Simulation summary

calcium zinc titanium oxide (CaZnTi<sub>2</sub>O<sub>6</sub>) in R3, No. 146 | DFT (r2SCAN) | G 64 GPa | Young's modulus 168 GPa
Sr<sub>2</sub>TeS in P4/mmm, No. 123 | r²SCAN+rVV10 | G 28 GPa | Young's modulus 69 GPa
calcium lanthanum phosphide (Ca<sub>3</sub>LaP<sub>3</sub>) in P2<sub>1</sub>3, No. 198 | DFT (r2SCAN) | G 33 GPa | Young's modulus 82 GPa
GaTi<sub>3</sub>C<sub>2</sub> MAX phase | DFT (r2SCAN) | G 136 GPa | Young's modulus 323 GPa
lanthanum nickel germanide (LaNi<sub>2</sub>Ge<sub>3</sub>) in I4/mmm, No. 139 | DFT (r2SCAN) | G 59 GPa | Young's modulus 151 GPa
Y2PtGa in P21/m | DFT (r2SCAN) | G 27 GPa | Young's modulus 72 GPa
scandium zirconium phosphide (ScZrP<sub>2</sub>) in R-3m, No. 166 | DFT (r2SCAN) | G 77 GPa | Young's modulus 192 GPa
Sc-Mg-Hg compound Sc<sub>2</sub>Mg<sub>3</sub>Hg<sub>3</sub> in R3m, No. 160 | DFT (r2SCAN) | G 33 GPa | Young's modulus 84 GPa